First-principles data

Task: estimate the PBEsol result for ordered InSb0.5As0.5 (space group P-4m2, No. 115) (remark: doubtful: it includes the strain energy of another functional's geometry).
Answer: energy of mixing ΔE_mix (reference states: InSb and InAs, both in space group F-43m) 21.27 meV atom⁻¹